| compound | space group | system | method | remark | result | experimental value |
|---|---|---|---|---|---|---|
| AuCsS | Cmcm, No. 63 | - | DD-RSH-CAM | - | computed band-gap energy 3.6 eV | - |
| AuAg | P4/nmm, No. 129 | - | AM05 | - | formation energy from the elements 0.0 eV per atom | Ag0.5Au0.5 (alloy, Fm-3m): formation enthalpy = -0.95 kcal/mol (solid solution) |
| ordered MgSe₀.₄Te₀.₆ | I4̄m2, No. 119 | +0.8% uniaxial strain along [001] | optB88-vdW | - | computed band-gap energy 2.1 eV | - |
| HgCd₆Se₃Te₄ | R3m, No. 160 | - | PBEsol | - | G_VRH 14.27 GPa; aggregate Young's modulus Y (VRH) 38.71 GPa; c11 68.27 GPa; c12 35.36 GPa; c13 31.30 GPa; c33 72.19 GPa | - |
| FeHfS₂ | P3̄1m, No. 162 | - | optPBE-vdW | not the ground state; doubtful: the cell and its end members may not have kept one structure | mixing energy relative to HfS and FeS in the P63/mmc structure -3.693 meV atom⁻¹ | - |
| In5PAs3Sb | R3m | - | PBEsol | - | c44 22.22 GPa; Hill-averaged Poisson ratio 0.302; calculated Vickers hardness (empirical relation) 3.702 GPa; polycrystalline longitudinal sound velocity 3.976 km/s; transverse acoustic velocity v_T in polycrystalline form 2.116 km/s; Θ_D (elastic) 229.5 K | - |
| Cd₃SSeTe | Imm2, No. 44 | - | Stillinger-Weber (force field) | - | min. optical phonon freq. at Γ (imag. as negative) 74.23 cm^-1 | - |
| ordered GaAs₀.₈Sb₀.₂ | I4̄, No. 82 | - | PBEsol | - | Θ_D (elastic) 314.1 K | - |